compound; symmetry; system; method; remark; result; experimental value
stishovite (silicon dioxide); P4_2/mnm, tetragonal; Al(Si) center, 1 in 8; PBEsol+D3; doubtful: it includes the strain energy of another functional's geometry; energy of substitution 1.0 eV; -
PdNiGe2(010) surface; P2_1/m, monoclinic; 3.5 Å film; GGA-PBEsol; -; electron work function 4.9 eV; -
NaH; I4/mmm; Ba substituting for Na, under +1% of biaxial strain in the (001) plane, 1 in 16; GGA-PBE; doubtful; cell spin magnetic moment 1 μB; -
Li4H3ZnN3; Imm2, orthorhombic; -; GGA-PBE; -; "theoretical max. energy gap near EF 2.034 eV; theoretical occupied-unoccupied gap 2.034 eV"; -
silver(I) sulfide; Cmcm, orthorhombic; -; PET-OMat-S+D3(BJ) (machine-learned potential); -; heat of formation -0.1 eV/atom; Ag2S (α, orthorhombic, P21/c): formation enthalpy = -0.113 eV/atom (298 K)
corundum-type gallia; -; -; GLLB-SC; -; theoretical band gap 4.9 eV; band gap = 5.1 eV (α, corundum)
CoMn(10-10) surface; R-3m, rhombohedral; 4.9 Å film; PET-OMat-S (machine-learned potential); -; surface energy γ 2.7 J/m^2; -
ScSn3(0001) surface; P6_3/mmc, hexagonal; 8.4 Å film; r²SCAN; -; theoretical band gap 0.0 eV; -
Fe2PCl; P4mm, tetragonal; 2D slab, 1 layer; rev-vdW-DF2; doubtful; electron work function 4.9 eV; -
rhodplumsite (Rh3Pb2S2); -; Cl(S) center, 1 in 8; r²SCAN; -; electronic DOS in a window of about ±0.4 eV centered on the Fermi energy 0.504 states/eV per atom; -
rutile-type palladium difluoride(100) surface; P4_2/mnm, tetragonal; 7.2 Å film; GGA-PBEsol; -; "average nearest-neighbor distance 2.097 Å; slab thickness between the outermost nuclei 6.699 Å; shortest interatomic distance 2.077 Å"; -
K2PtC2; P-3m1; (11-20) surface, 10.2 Å film; DFT-LDA; -; VBM depth below vacuum 2.3 eV; -
ordered In0.5Ga1.5NAs; Amm2, orthorhombic; V(Ga)[0] center (site 1 of 2), 32-atom cell; PBE+D3(BJ); -; electronic DOS in a window of about ±0.4 eV centered on the Fermi energy 0.147 states/eV per atom; -
Al4Te2SeS; -; As substituting for S in a sheet, 1 in 4; PBE+rVV10L; -; "theoretical max. energy gap near EF 1.200 eV; theoretical occupied-unoccupied gap 0.117 eV"; -
HfSn3S8; R-3m; -; rev-vdW-DF2; -; "theoretical max. energy gap near EF 0.658 eV; theoretical occupied-unoccupied gap 0.658 eV"; -
HfVNiSi2; I-4m2, tetragonal; -; GGA-PBEsol; -; volume 14 Å³ per atom; -
zirconium diphosphide(010) surface; Pnma, orthorhombic; 7.0 Å film; optB88-vdW; doubtful: it includes the strain energy of another functional's geometry; surface energy γ 1.6 J/m^2; -
ordered Zr0.5Ti0.5Si2; F222, orthorhombic; Al(Si) center (next to 9 Si, 2 Ti and 3 Zr), 1 in 24; GGA-PBEsol; -; "lattice parameter along the a axis 4.932 Å; lattice parameter b 8.426 Å; c lattice constant 8.768 Å; mean dopant-site bond length (CN = 14) 2.896 Å; lattice volume change on a per-atom basis 0.691 %"; -
Na2LiF3; P-3m1, trigonal; V(F)[0] center (next to 3 Li and 3 Na), 24-atom cell, from the pure elements; DFT-LDA; doubtful: it includes the strain energy of another functional's geometry; defect formation enthalpy ΔHf 6.7 eV; -
ordered Si0.5Ge0.25Sn0.25(11-20) surface; P3m1, trigonal; 6.2 Å film, hydrogen-capped; GGA-PBE; -; theoretical minimum direct band gap 2.298 eV; -
RuRhGa2(110) surface; Fm-3m, cubic; 8.5 Å film; GGA-PBEsol; -; surface energy γ 1.9 J/m^2; -
SnSiO4; Pmn21; -; PBE+D3(BJ); -; theoretical band gap 1.7 eV; -
ordered In0.75Ga0.25Te(010) surface; P-1, triclinic; 20.9 Å film; rev-vdW-DF2; doubtful: it includes the strain energy of another functional's geometry; surface energy γ 0.4 J/m^2; -
YLuO3; R32; neutral O vacancy (site 2 of 2), 30-atom cell; HSE; -; "theoretical max. energy gap near EF 3.304 eV; theoretical occupied-unoccupied gap 2.182 eV"; -